First-principles data

With v2-sregTM, we obtain for Ta8MnMo (space group P-1) a density of states within about 0.4 eV of the Fermi level of 0.898 states/eV per atom.

With HSE06 hybrid DFT, we obtain for the magnesium copper zinc selenide MgCuZn2Se4 (space group I-42m, tetragonal) a density of states within about 0.4 eV of the Fermi level of 0.484 states/eV per atom.

Calculations on the barium cadmium copper oxide BaCdCu2O4 (space group Cmmm, orthorhombic) with HISS yield a density of states within about 0.4 eV of the Fermi level of 0.301 states/eV per atom and a highest zone-centre vibration of the computed cell of 596.9 cm⁻¹.

With r2SCAN+D3(BJ)+SOC, we obtain for NbSn3S2Se6 (space group P3m1, trigonal) a density of states within about 0.4 eV of the Fermi level of 0.399 states/eV per atom.

With DFT (PBEsol), we obtain for Cu10AgAu intermetallic (space group C2/m, monoclinic) a density of states within about 0.4 eV of the Fermi level of 0.305 states/eV per atom, a shear modulus (Hill average) of 52.45 GPa, a Young's modulus (Hill average) of 142.2 GPa, a highest zone-centre vibration of the computed cell of 249.5 cm⁻¹, an energy of mixing from Cu5Au and Cu5Ag in the Cmmm structure of -0.609 meV/atom and a Poisson's ratio (Hill average) of 0.355.

Calculations on Mg2Sc2Ni (space group Fmmm) with HSE06 hybrid DFT yield a density of states within about 0.4 eV of the Fermi level of 0.433 states/eV per atom.

Calculations on the copper aluminum gallium oxide CuAlGaO4 (space group Imma, orthorhombic) with PBEsol+D3 yield a density of states within about 0.4 eV of the Fermi level of 0.396 states/eV per atom, a spin polarisation near the Fermi level of -69.55 % and a largest spin moment on one atom of 0.621 μB.

Calculations on the copper carbide Cu3C (space group R-3c, rhombohedral) with r2SCAN+rVV10 yield a density of states within about 0.4 eV of the Fermi level of 0.475 states/eV per atom.